Calculated properties

We ran PBEsol on Y2GaTe (yttrium gallium telluride) [R-3m, no. 166] (remark: without LO-TO splitting) and found that its highest-frequency Γ mode without LO–TO splitting is 201 cm^-1. We ran PBEsol on Cd2HgSe2Te [Cm] (remark: without LO-TO splitting) and found that its highest-frequency Γ mode without LO–TO splitting is 185 cm^-1. We ran r2SCAN on LaAg5Zn7 intermetallic [C2, no. 5] (remark: without LO-TO splitting) and found that its highest-frequency Γ mode without LO–TO splitting is 227 cm^-1. We ran PET-OMat-S (machine-learned potential) on TiNi2Si6 (titanium nickel silicide) [P-3m1, no. 164] (remark: without LO-TO splitting) and found that its highest-frequency Γ mode without LO–TO splitting is 388 cm^-1.